Simulation summary

Crystal; Case; Theory; Remark; Result
pristine (111) facet of Al; ordered monolayer of the carboxylic acid C19H38O2 (R-COOH → RCOO* + ½ H2, R = octadecyl), 1-molecule cell, 3.63 molecules/nm²; rev-vdW-DF2; "this kind of calculation missed its lab check; such tilts were far too large"; chain tilt with respect to the substrate normal 49 °
CHOH adsorbed on a (111) iridium surface already carrying 1.9 acetylacetonate groups per square nanometer; 1.61 nm² cell, acac: acetylacetonate; optB88-vdW//rev-vdW-DF2; "the same calculation in rev-vdW-DF2 missed its lab check on clean surfaces; the clean surface's cell may differ in width"; ΔE_ads relative to the clean surface (positive = weaker adsorption) 0.02 eV
zirconium impurity at the CSL Σ5 (210)[001] symmetric tilt boundary in fcc rhodium; 1 solute atom per 0.81 nm²; RPBE; only its sign in r2SCAN was checked against measurements; Rice-Wang embrittlement energy per solute atom, signed negative for embrittlers and positive for cohesion enhancers, solute at its lowest-energy site on either fracture surface 0.30 eV
diamond-cubic Ge; pair made of substitutional Bi and substitutional P, at the measured lattice, charge +1, spin 1/2, about Cs symmetry, nucleus: Ge with 4 Ge at 2.44 to 2.45 Å, 8.35 Å from the atom with the most spin, mean of 2 alike; DD-PBE0 on HSE06 geometries; this charge is never the stable one; atomic spin population (Voronoi partitioning) 0.018 electrons
pristine am-HfO2 surface; "O atom (in OH; bonded to H, and to Hf of the surface; accepting an H bond from O) of reacted H2O (split into OH (on Hf) and H (on O)), adsorbed at a surface density of 0.84 × 10¹⁴ per cm²"; r²SCAN ΔSCF on r²SCAN+rVV10 geometries; "its lab check passed, but had no case like this; one small patch, and a learned potential made the glass; other products may be lower"; "BE(O 1s) relative to E_vac of the surface prior to adsorption (single-line experimental calibration) 536.76 eV; ΔEB(O 1s) relative to the substrate line 1.16 eV; O 1s initial-state shift vs. the substrate line -0.01 eV; screening component of the substrate-referenced oxygen 1s binding-energy shift 1.17 eV"
amorphous Ga2O3; "O atom (neighbours Ga at 1.81 Å (which has 4 O), Ga at 1.85 Å (4 O), Ga at 2.01 Å (4 O); 2.46 Å from the defect) at an O vacancy with one H 2.1 Å away (charge -1; as H on metal; the missing O was bonded to 3 Ga; the metals nearest to the vacant site are Ga at 1.4 Å, Ga at 1.6 Å, Ga at 2.2 Å, Ga at 3.2 Å and Ga at 3.6 Å)"; r²SCAN; "not checked against measurements; a learned potential made the glass; metals trap two of the electrons; without the cell's charged background, about 0.2 eV higher per unit of positive charge; with the core hole its sign may differ"; "initial-state chemical shift of the O 1s binding energy from its mean in the defect-free film -0.45 eV; initial-state O 1s core-level binding energy shift relative to the same atom in the defect-free structure -0.72 eV"
SiO2 on the polar faces of GaN; "Ga atom (bonded to 2 N at 1.91 to 1.94 Å and 1 Ga at 2.47 Å; 2.5 Å from the defect's centre; 1.4 Å into the GaN from the interface at the Ga face (0001) of GaN) at an N vacancy with added F (charge 0; 0.2 Å into the GaN from the interface at the Ga face (0001) of GaN) in a stack"; HSE; one small model of the interface; q_Ga (IAO, ground state) 0.66 e
a-GaZnO (Ga:Zn = 1:2); Zn atom (bonded to 4 O at 1.94 to 2.06 Å), undefected host, quenched structure no. 3; HSE06 on r²SCAN geometries; "such values missed their lab check; a learned potential made the glass"; ⁶⁷Zn quadrupole coupling constant (C_Q) 18.5 MHz
rearranged form of fluorinated wurtzite ZnO(10-10), with F; recoil ejection of Zn from the surface, kick along the outward normal to the Zn atom, which has 4 Zn-F and 1 Zn-O bonds to the surface and lies 1.34 Å below the highest atom, 1.34 nm² cell at 0 K, one trajectory after a recoil of 4.854 eV, the departing fragment being the kicked atoms with any ligands that hung on them, less any that have broken away; r²SCAN molecular dynamics; may be off, as the trajectory didn't conserve energy well; "spin moment integrated in the departing fragment's atomic spheres at 15.32 fs 0.00 μB; spin moment integrated in the departing fragment's atomic spheres at 33 fs 0.00 μB; spin moment integrated in the departing fragment's atomic spheres at 50.99 fs 0.00 μB; spin moment integrated in the departing fragment's atomic spheres at 74.99 fs 0.00 μB; spin moment integrated in the departing fragment's atomic spheres at 104.99 fs 0.00 μB; spin moment integrated in the departing fragment's atomic spheres at 152.99 fs 0.00 μB"
H/Si(100)-(2×1) with H-Si-Si-H dimers; etch step (*Si)2(*SiH)Si• + Br2(g) → (*Si)2(*SiH)SiBr + Br(g) (the dangling bond taking Br from Br2), 1.18 nm² surface cell; rev-vdW-DF2//r²SCAN+rVV10; not checked against measurements; desorption energy of the gas-phase product 0.71 eV
clean anatase-TiO2(101) slab; Ga atom (bonded to 3 C, and to O of the surface) of intact adsorbed GaMe3, adsorbed at a surface density of 0.86 × 10¹⁴ per cm²; r²SCAN ΔSCF on r²SCAN+rVV10 geometries; "its lab check passed, but had no case like this; its calibration, in a metal, may not carry over"; BE(Ga 2p3/2) relative to E_vac of the surface prior to adsorption (single-line experimental calibration) 1121.36 eV
an O vacancy near the interface of amorphous HfO2 on amorphous SiO2; 5.5 Å into the amorphous SiO2 from interface 1; HISS; "one site in one model; shallow levels aren't counted"; "q(EF = E_VBM), a-HfO2 2 e; q at EF = E_CBM of amorphous HfO2 0.00 e"
yttrium solute at the Σ9 (114)[1-10] coincidence-site-lattice symmetric tilt boundary in bcc molybdenum; 1 solute atom per 0.84 nm²; r²SCAN; not checked against measurements; free-surface segregation energy, ΔE_seg^FS, relative to substitutional solute in bulk Mo, for the lowest-energy site on either fracture surface (negative = segregation favored) -3.36 eV
wurtzite AlN with 16.7% Y on the cation sublattice, the Y atoms occupying only every other basal plane; unstressed, Al40Y8N48 simulation cell, polarization switching of 48 f.u. along the lowest unconstrained path identified; LDA; not checked against measurements; transition-state energy for polarization switching, relative to the initial polar state 73.6 meV per formula unit
clean AlN(10-10) slab; "band of the antisymmetric N-C stretch of CH3 bonded to N (mixed with the rock of CH3 bonded to N; the 3rd highest in wavenumber of 3 such; 2 modes per cell) at the reacting site after the step Hf(NMe2)4 → Hf(NMe2)3* + NMe2*, cell area 0.9 nm²"; rev-vdW-DF2; "not checked against measurements; the product may have lower forms"; surface-normal component of the infrared intensity per cell 0.1 km/mol
the reaction Al(N(CH3)2)(iPr-amd)* → Al(iPr-amd)* + N(CH3)2* on Al/Cu-terminated η2-CuAl(001) (axes b < c < a); iPr-amd: N,N'-diisopropylacetamidinate; harmonic transition-state theory on r²SCAN+rVV10//rev-vdW-DF2; the same calculation in rev-vdW-DF2 missed its lab check on barriers; "decadic logarithm of the forward rate coefficient in s⁻¹ at 200 °C 0.7; decadic logarithm of the forward rate coefficient in s⁻¹ at 300 °C 3.1; decadic logarithm of the forward rate coefficient in s⁻¹ at 400 °C 4.7; log10 of the reverse rate constant in s⁻¹ at 300 °C, per site at unit coverages 9.3"